{"formula": "As2 Ba3 P4 Sr3", "sg": "P-62m", "xc": "r²SCAN+rVV10", "field gradient Vzz (P) [×10²¹ V/m²]": 12.9, "field gradient's asymmetry (P)": 0.00}
{"formula": "Br1 Cl1 Ga2 Te2", "sg": "Cm", "xc": "r²SCAN+rVV10", "band centre from the valence band top (filled shells, Te 5p) [eV]": -1.92, "electrons per atom (filled shells, Br 4p)": 5.3, "band centre from the valence band top (filled shells, Br 4p) [eV]": -2.08, "electrons per atom (filled shells, Cl 3p)": 5.4, "band centre from the valence band top (filled shells, Cl 3p) [eV]": -2.64}
{"formula": "C10H14O5", "sg": "P-1", "xc": "r²SCAN+rVV10 shifted to the HSE06 gap", "refractive index at 589 nm (at 37° from c)": 1.56, "refractive index at 589 nm (at 26° from b)": 1.65, "refractive index at 589 nm (at 38° from a)": 1.82}
{"formula": "Ca3LaCr2Ti2O12", "sg": "P1", "xc": "r²SCAN+U", "bulk over shear modulus": 1.78, "longitudinal sound speed [km/s]": 8.29, "transverse sound speed [km/s]": 4.70, "mean sound speed [km/s]": 5.22, "Debye temperature [K]": 695, "minimum lattice thermal conductivity [W/(m K)]": 2.0}
{"formula": "Hf1 O6 Sc1 V2", "sg": "P1", "xc": "r²SCAN+U", "electrons per atom (filled shells, Sc 3d)": 1.2, "band centre from the valence band top (filled shells, Sc 3d) [eV]": -5.28, "electrons per atom (filled shells, Hf 5d)": 1.7, "band centre from the valence band top (filled shells, Hf 5d) [eV]": -5.90, "electrons per atom (filled shells, V 3d)": 3.3, "band centre from the valence band top (filled shells, V 3d) [eV]": -2.07}
{"formula": "Cs1 Hg1 Nd1 Te3", "sg": "Cmcm", "xc": "r²SCAN+rVV10", "electron density of states mass [m_e]": 0.30, "effective density of conduction states at 300 K [per cm³]": 4.1e+18, "distance to the next conduction band [eV]": 0.44, "hole mass [m_e]": 0.45, "hole density of states mass [m_e]": 0.67, "effective density of valence states at 300 K [per cm³]": 1.4e+19}
{"formula": "Bi1 F1 O1", "sg": "Pbcm", "xc": "r²SCAN", "gap slope with pressure [meV/GPa]": 53.3, "calculated gap slope with log volume [eV]": -3.20, "calculated least direct gap slope with log volume [eV]": -3.20, "hydrostatic bulk modulus [GPa]": 60.2}
{"formula": "Br7 Cs3 Mn2", "sg": "I4/mmm", "xc": "r²SCAN+U+rVV10 shifted to the HSE06 gap", "onset of direct absorption at 1 per μm [eV]": 4.79, "calculated onset above band gap [eV]": 0.38, "onset of direct absorption at 10 per μm [eV]": 5.09, "direct absorption at 589 nm [per μm]": 0.00, "efficiency of an ideal solar cell 0.5 μm thick by direct absorption [%]": 0.0}
{"formula": "NiFe2Se4", "sg": "Cm", "xc": "r²SCAN", "electrons per atom (filled shells, Ni 3d)": 8.6, "band centre from the Fermi level (filled shells, Ni 3d) [eV]": -2.72, "electrons per atom (filled shells, Fe 3d)": 6.3, "band centre from the Fermi level (filled shells, Fe 3d) [eV]": -4.09, "electrons per atom (filled shells, Se 4p)": 4.7, "band centre from the Fermi level (filled shells, Se 4p) [eV]": -3.63}
{"formula": "Br5 Cl1 Cs2 Mo1", "sg": "Fmm2", "xc": "r²SCAN+U+rVV10", "largest spin moment within a sphere [μB]": 1.47}
{"formula": "Ag6AlSb", "sg": "P4/mmm", "xc": "r²SCAN", "interband ε2 (0.5 eV)": 110, "interband ε2 (0.75 eV)": 62, "interband ε2 (1 eV)": 45, "interband ε2 (1.25 eV)": 22, "interband ε2 (1.5 eV)": 18, "interband ε2 (2 eV)": 11}
{"formula": "BaPdAsO6", "sg": "P312", "xc": "r²SCAN", "volume [Å³/atom]": 14.4}
{"formula": "Ac1 Cs3 O8 Sb2", "sg": "P-3m1", "xc": "r²SCAN", "volume [Å³/atom]": 22.2}
{"formula": "KAlSe2", "sg": "C2/c", "xc": "HSE06", "calculated band gap [eV]": 3.77}
{"formula": "Ag2 Be1 Se4 Sn1", "sg": "I-4", "xc": "r²SCAN+rVV10", "electrons per atom (filled shells, Ag 4d)": 9.8, "band centre from the valence band top (filled shells, Ag 4d) [eV]": -3.23, "electrons per atom (filled shells, Sn 5s)": 1.3, "band centre from the valence band top (filled shells, Sn 5s) [eV]": -8.15, "electrons per atom (filled shells, Sn 5p)": 2.0, "electrons per atom (filled shells, Se 4p)": 4.6}
{"formula": "Al2 C1 N1 Y6", "sg": "Fm-3m", "xc": "r²SCAN", "interband ε2 (0.5 eV)": 0.00, "interband ε2 (0.75 eV)": 1.9, "interband ε2 (1 eV)": 10, "interband ε2 (1.25 eV)": 14, "interband ε2 (1.5 eV)": 16, "interband ε2 (2 eV)": 23}